Computed values

With r2SCAN+rVV10, we obtain for rhodium ditelluride/1L hafnium disulfide a work per unit area to rigidly separate the interface of 0.268 J/m2, an interlayer distance of 3.357 Å, a WF of the contact of 5.181 eV and a vacuum-level shift ΔE_vac upon sheet adsorption of 0.041 eV. Calculations on tetragonal copper gallium diselenide (110) deposited on orthorhombic Bi2GeO5(110) with r2SCAN+rVV10 yield a work of separation W_sep of 0.84 J/m2, a minimum interfacial distance of 1.86 Å and an interface dipole of 1.77 eV. Calculations on Os(0001) on ZrO2(001) (tetragonal zirconia structure) with r2SCAN+rVV10 with HSE06 band edges yield an n-type Schottky barrier height of 1.94 eV. Calculations on tungsten on cadmium selenide (10-10) with r²SCAN yield an areal energy density of the interface of 1.63 J/m2. Calculations on Pm-3m CsCl(110) on R-3 MgTiO3(10-14) with r2SCAN+rVV10 yield a work of separation W_sep of 0.49 J/m2, a minimum interfacial distance of 2.53 Å and an interface dipole of -1.70 eV. Calculations on the tetragonal germanium dioxide (101)/orthorhombic LaAsTe(100) heterointerface with r2SCAN+rVV10 with HSE06 band edges yield a valence band step from LaAsTe to GeO2 of -3.56 eV and a conduction band step from LaAsTe to GeO2 of -0.26 eV. With r2SCAN with hybrid band edges, we obtain for amorphous Al0.5Sc0.5O1.29N0.14 on GaN (remark: a learned potential made the glass; this method failed a lab check: barrier for electrons) an electron injection barrier of 1.951 eV. With r2SCAN+rVV10, we obtain for the La-ended lanthanum oxyorthosilicate (010)/antimony(0001) interface (remark: this method failed a lab check: a work of adhesion's change between two substrates) a work of separation W_sep of 0.39 J/m2, a work of adhesion Wad (at most 2γ_metal) of 0.39 J/m2 and a Young's contact angle of 73 deg. Calculations on the rhombohedral molybdenum diboride (10-14)/low-BaSi2O5(100) contact with r2SCAN+rVV10 with HSE06 band edges (remark: this method failed a lab check: a barrier's change between two metals on one substrate) yield an n-type Schottky barrier height of 2.72 eV and a p-type Schottky barrier height of 3.96 eV. Calculations on Sr0.5Pb0.5Zr0.5Sn0.5O3/strontium zirconate on PrScO3(001) with a dielectric-dependent hybrid+SOC (remark: this method failed a lab check: barrier for electrons) yield a conduction band step from Sr0.5Pb0.5Zr0.5Sn0.5O3 to SrZrO3 of 0.395 eV. With r2SCAN with hybrid band edges, we obtain for amorphous Be0.8Ti0.2O1.03N0.11 on GaN (remark: a learned potential made the glass; this method failed a lab check: barrier for electrons) an electron injection barrier of 1.316 eV. With r2SCAN+rVV10 with HSE06 band edges, we obtain for the tetragonal copper gallium telluride (110)/tetragonal copper indium diselenide (110) heterointerface a valence band step from CuInSe2 to CuGaTe2 of 0.50 eV.